Task: estimate the SevenNet-0 (machine-learned potential) result for Ag3 Al2 Li1 Se8 Sr2 (space group P2, #3) (remark: doubtful: it relaxed to a cell whose proportions differ from the given one's by over 8%).
Answer: heat of formation -0.93 eV per atom

Task: estimate the TM result for Cl6 K1 Na2 Y1 (space group R3̄, #148).
Answer: heat of formation -2.15 eV per atom

Q: What does GGA-PBEsol give for ordered Ta₀.₂₅Nb₀.₇₅P (space group Cm, #8)?
A: The heat of formation is -0.84 eV per atom.

Task: estimate the r²SCAN result for O6 Sn1 Sr2 Ti1 (space group Fm3̄m, #225).
Answer: heat of formation -2.99 eV per atom